* monoclinic MoW2S6 (Cm, no. 8), +2.4% biaxial strain in the (001) plane: r2SCAN+D3(BJ) wavenumber of the lowest-lying optical phonon at the Brillouin zone centre (negative if imaginary) 112.3 cm-1
* Ra2SrCaBr8 (C2/m), +3% uniaxial strain along [010], other dimensions held: DFT (PBEsol) wavenumber of the lowest-lying optical phonon at the Brillouin zone centre (negative if imaginary) -43.51 cm-1, relative permittivity ε_r (electronic contribution, averaged over directions) 3.403, long-wavelength index of refraction (isotropic average) 1.845